DFT results

La3Ir2 (space group R-3)
functional: DFT-r2SCAN
formation energy per atom: -0.74 eV/atom

In2Ga4O9 (space group C2/m)
functional: DD-RSH-CAM with spin-orbit coupling
calculated E$_{g}$: 5.07 eV